Simulation summary

At the DFT (PBE) level, Sn4Hf3GeN8 (Pm) (remark: doubtful: it includes the strain energy of another functional's geometry) shows a SnGeN2–SnHfN2 mixing energy (Ima2 endmembers as reference) of 2.528 meV atom⁻¹.